According to DFT-PBEsol, MnPdNiGa (I-4m2) has an orbital moment m_orb of the most strongly magnetic element of 0.025 μ_B.

According to DFT-PBEsol, La₂NiCd₄Ge₂ (I4/mmm, #139) has a V/N of 22.5 Å³/atom.

According to DFT-HSE06, Ba₂MnZnO₂SeS (P3m1, #156) (lattice parameters set to Sr₂MnZnO₂SeS values) has an average nearest-neighbor distance of 2.178 Å and a mean bond length between the Ba site and its 3 nearest neighbours of 2.463 Å.

At the r2SCAN+D3(BJ) level, Ni2Se3S (C2/m) (C2/m order with 29% unlike pairs) shows a theoretical E_g of 0.00 eV.

At the DFT-HSE06 level, Cu6SiO8 (F-43m) shows a V/N of 14.6 Å³/atom.

At the PET-OMat-S (machine-learned potential) level, NaTe (P6₃/mmc, #194) (pressurized to 0.5 GPa) (remark: doubtful: the cell's symmetry or starting geometry may have kept it from a lower structure) shows a V/N of 32.6 Å³/atom.

At the DFT-r2SCAN level, MgAu₂SiSe₄ (I-42m, #121) (remark: without LO-TO splitting) shows a highest phonon wavenumber at q = 0 (without LO–TO splitting) of 391 1/cm.

At the rVV10 level, TaSn₂S₆ (R-3, #148) (shear strain of +2.25% between the [11-20] and [0001] directions) shows a density of states within about 0.2 eV of the Fermi energy of 0.257 states/eV per atom, an E_strained − E_unstrained of 0.335 meV per atom and a shear stress of 0.193 GPa.

According to DFT-HSE06, In₄NSb₃ (R3m, #160) (pressurized to 6 GPa) has a theoretical E_g of 0.00 eV.

At the DFT-HSE06 level, AgInAl₂Te₄ (I-4, #82) (remark: doubtful) shows a theoretical lowest direct band-gap energy E_dir of 1.181 eV.

According to DFT-PBEsol, YTaIr2Sb2 (Pmn21) has a CBM effective mass of 0.68 m_0.

At the sX-LDA level, BiH₃ (Ama2, #40) shows a theoretical E_g of 2.32 eV.

At the DFT-r2SCAN level, Sc₅Ag₄Sn (P4/mmm, #123) (lattice parameters set to Sc₅Ag₄Al values) shows an incompressibility of 98 GPa.

According to SOGGA11, ordered Sn₀.₂Ge₀.₈Se (Immm, #71) (uniaxially strained by +2% along [001], zero transverse strain) has an E_strained − E_unstrained of 3.369 meV per atom and a uniaxial stress σ (positive in tension) of 2.740 GPa.

According to HISS, Sc4SbS2 (Cmcm) (-3% biaxial strain in the (001) plane) has a V/N of 19.5 Å³/atom.

According to WC, UCo4Sn (F-43m) (+1.5% uniaxial strain along [111]) has a density of states within about 0.2 eV of the Fermi energy of 1.267 states/eV per atom.

At the DFT-HSE06 level, Na3Ba3Sb2Bi (P-62m) shows a V/N of 35.9 Å³/atom.

According to DFT (LDA), Cd3HgS4 (Amm2) has a directional harmonic mean hole mass ⟨1/m_h*⟩⁻¹ of 0.438 m_0.

At the DFT-r2SCAN level, Sr₂AuO₂I (R-3m, #166) (lattice parameters set to Ba₂AuO₂I values) shows a Voigt–Reuss–Hill shear modulus of 14.73 GPa, an aggregate Young's modulus Y (VRH) of 36.35 GPa, an elastic tensor component C11 of 49.14 GPa, an elastic tensor component C12 of 14.54 GPa and an elastic tensor component C13 of 6.77 GPa.

At the AM05 level, PbMn₄Se₂Te₃ (I-4m2, #119) (lattice parameters set to PbCd₄Se₂Te₃ values) shows a maximum site-projected spin moment of 4.803 μ_B.

At the DFT-HSE06 level, SrCu (Pm-3m) shows an incompressibility of 25 GPa.

At the DFT-r2SCAN level, K₂NaLaF₆ (I4/m, #87) (+1.5% equibiaxial strain in (001), other strain components zero) shows an E_strained − E_unstrained of 1.070 meV per atom and a mean in-plane stress σ_∥ (positive = tensile) of 1.080 GPa.

According to DFT-r2SCAN, Zr₂VGe₆ (C222, #21) has a V/N of 16.9 Å³/atom.

In experiments on CoPSe (pyrite-type derivative, Pa-3), the density is 6.29 g/cm³ (298 K, high-pressure modification, X-ray density). According to DFT-HSE06, CoPSe (cobalt phosphoselenide) (P2₁/c, #14) has an a of 5.753 Å, a b lattice parameter of 5.548 Å, a lattice constant c of 5.705 Å, a crystal density of 6.370 g/cc, an average nearest-neighbor distance of 2.244 Å and a lattice angle β of the conventional cell of 104.7 degrees.

At the r2SCAN+D3(BJ) level, Nb₂ZrSe₆ (C2/m, #12) shows a density of states within about 0.2 eV of the Fermi energy of 0.534 states/eV per atom.

According to DFT-r2SCAN, ordered Sn₀.₆Si₀.₄ (R3m, #160) (+1.6% [11-20] uniaxial strain) has a mean transverse normal strain of -0.402 %.

According to DFT-r2SCAN, CrAl₂Mo₂C₅ (R3m, #160) has a density of states within about 0.2 eV of the Fermi energy of 0.459 states/eV per atom, a spin polarisation near the Fermi level of 16.59 % and a maximum site-projected spin moment of 2.100 μ_B.

At the r2SCAN+rVV10 level, InSnCrF₆ (P3, #143) (remark: doubtful) shows a lowest optical phonon frequency at Γ (imaginary shown as negative) of 38.88 1/cm.

At the DFT-r2SCAN level, CaMgMo2N6 (P1) (+2% biaxial strain in the (010) plane, other dimensions held) shows a CBM effective mass of 0.90 m_0.

At the DFT-HSE06 level, YSbCu₂Te₄ (P2/m, #10) shows a photon energy at which the absorption coefficient reaches 10 μm⁻¹ of 2.128 eV, a R(589 nm) of 45.04 %, an index of refraction at 589 nm of 5.050, an extinction coefficient κ (λ = 589 nm) of 0.393, an index of refraction at 193 nm of 1.450 and an extinction coefficient κ (λ = 193 nm) of 1.954.

According to TASK, BaSr₂MgAs₂O (I4mm, #107) (lattice parameters set to BaSr₂MgSb₂O values) (remark: doubtful) has a directional harmonic mean hole mass ⟨1/m_h*⟩⁻¹ of 0.634 m_0.

At the DFT-PBEsol level, ScAlTa₂O₈ (I-4, #82) shows a V/N of 10.1 Å³/atom.